Computed values

[DFT (r2SCAN)] InAsS3Se in P1: static dielectric constant = 9
[DFT (r2SCAN)] Na2PdO3 in C2/m: static dielectric constant = 10